Computed values

Compound, Space group, Case, measured, Theory, Remark, Result
W2Si3O12, "R-3c, No. 167", (01-12) surface plane, -, DFT-r2SCAN, perhaps lowered by a distortion, surface energy 0.8 J m-2
BeSiF6, "R-3, No. 148", -, -, DFT-r2SCAN, -, magnetic moment per atom 0.0 μB/atom
VOF (vanadium(III) oxyfluoride), "Pnma, No. 62", -, -, r2SCAN+U, -, B_0 122 GPa
CuAuSiTe3, "Cc, No. 9", temperature: 300, -, Boltzmann equation in r2SCAN, -, "isotropic average of the lattice thermal conductivity tensor at 300 K (Boltzmann transport, r2SCAN meta-GGA) 0.58 W/(m·K); average relative linewidth ⟨Γ/ω⟩ at 300 K from the r2SCAN phonon Boltzmann equation 5.78 %; relative coherence contribution to the lattice thermal conductivity at 300 K (BTE, r2SCAN) 16.29 %"
GeSi8As7, "P2/m, No. 10", (102) surface plane, -, DFT-r2SCAN, may be polar, surface energy 0.3 J m-2
K4(O2)Cl2, "I4/mmm, No. 139", -, -, the Bethe-Salpeter equation for an X-ray absorption spectrum (on r2SCAN's bands), -, O K-edge XANES first-peak cross section (BSE) 5.42 Mb
MgSnN2 (magnesium tin nitride), "Pna21, No. 33", -, -, DFT-HSE06, -, volume 14 Å³/atom
Cu2SiS3, "Imm2, No. 44", temperature: 300, "Cu2SiS3 (high-temperature allotrope, Cmc21): thermal conductivity 2.3 W/(m K) (polycrystal, 298 K)", Boltzmann equation in r2SCAN, -, "isotropic average of the lattice thermal conductivity at 300 K at the r2SCAN level 6.4 W/(m·K); minimum over directions of the lattice thermal conductivity κ_l at 300 K from r2SCAN Boltzmann transport 5.83 W/(m·K); ratio of κ_L in the most conductive direction to that in the least conductive at 300 K (Boltzmann transport, r²SCAN) 1.23; average relative linewidth ⟨Γ/ω⟩ at 300 K from the r2SCAN phonon Boltzmann equation 3.43 %; relative coherence contribution to the lattice thermal conductivity at 300 K (BTE, r2SCAN) 2.31 %"
Cs2I4O11, "P1, No. 1", temperature: 300, -, Boltzmann equation in the hybrid HSE06, -, average fractional linewidth Γ/ω at T = 300 K from the HSE06 phonon BTE 25.10 %
AuGa, "Pnma, No. 62", (100) surface plane, -, r2SCAN+rVV10, -, work function 4.6 eV
Mn2Ti3GeO12, "Cmmm, No. 65", -, -, r2SCAN+U, -, B_0 240 GPa
La4Si2O7Te3, "I41/amd, No. 141", -, -, r2SCANh, -, volume 19 Å³/atom
AuPS4, P-1, -, -, rev-vdW-DF2, -, heat of formation -0.1 eV atom⁻¹
Ta2Ir2InSb, "P-4m2, No. 115", temperature: 300, -, r2SCAN+rVV10, -, "κ_L,c(300 K) from DFT (r2SCAN) + phonon BTE 16.28 W/(m·K)"
RbK3Hg4Sb4Te10Se2, "Pm, No. 6", -, -, r2SCANh, -, volume 38 Å³/atom
MgZr2N3, Immm, -, -, "r2SCAN, from the optical spectrum", -, Drude plasma frequency 5.06 eV
PtHfO4, "Cmmm, No. 65", -, -, an optimally tuned hybrid with spin-orbit coupling, -, calculated electronic band gap 2.4 eV
TiW3N4, Pm-3m, (310) surface, -, DFT-r2SCAN, perhaps lowered by a distortion, surface energy 0.4 J m-2
Y7In2CN4, P-3m1, spin-orbit: if heavy, -, r2SCAN with the coupling to phonons, -, "Sommerfeld coefficient γ (r2SCAN, SOC-corrected where applicable) 7.51 mJ/(mol K²)"
Na2FeO4 (sodium ferrate(VI)), "Cmcm, No. 63", -, -, r2SCAN+U, -, density 2.94 g/cm3; energy relative to competing phases 127 meV atom⁻¹
tetragonal ZrOS, P4/nmm, wavelength: 193, -, "HSE06 with independent particles, at long wavelengths", -, long-wavelength refractive index (HSE06-IPA) 2.83; long-wavelength birefringence in the independent-particle approximation with HSE06 bands 0.060
Mg2AgB3, "P-3m1, No. 164", spin-orbit: if heavy, -, r2SCAN with the coupling to phonons, -, "Sommerfeld coefficient γ (r2SCAN, SOC-corrected where applicable) 4.11 mJ/(mol K²)"
Rb6MgTl6Sn6, R-3, (10-11) surface, -, DFT-r2SCAN, -, surface energy 0.2 J m-2
TlLa2VMo2O12, "P4/nbm, No. 125", -, -, DFT-r2SCAN, -, modulus of elasticity in shear 32 GPa; Young's modulus (Y) 83 GPa
shcherbinaite (divanadium pentoxide), -, -, -, r2SCAN+U+rVV10, -, modulus of elasticity in shear 40 GPa; Young's modulus (Y) 102 GPa
MgNi2Sc7ON7H2, "Pmmm, No. 47", -, -, "Meep, on r2SCAN", -, wire-grid polarizer extinction ratio at 193 nm 32.4 dB; wire-grid polarizer transmittance at 193 nm 27 %
Lu3BiTi4O14, "R-3m, No. 166", -, -, r2SCAN+U, -, modulus of elasticity in shear 104 GPa; Young's modulus (Y) 267 GPa
CaAlZr6N8, P3m1, -, -, DFT-r2SCAN, -, modulus of elasticity in shear 143 GPa; Young's modulus (Y) 354 GPa
CaHf6TiCo6PtSb7As, "R3m, No. 160", -, -, DFT-HSE06, -, calculated E_g^dir 1.33 eV
La2Nb12W3O37, "C2/m, No. 12", -, -, DFT-r2SCAN, -, volume 14 Å³/atom
WRuB4, "P-6m2, No. 187", -, -, time-dependent r2SCAN, -, energy of the dominant peak in the electron energy-loss spectrum from time-dependent DFT 26.2 eV
SiTe2 (silicon ditelluride), "P21/c, No. 14", "temperature: 900, bands: hse06, carriers: electrons, doping: 19", -, perturbation theory (r2SCAN), -, ε_inf specified in the AMSET settings 6.8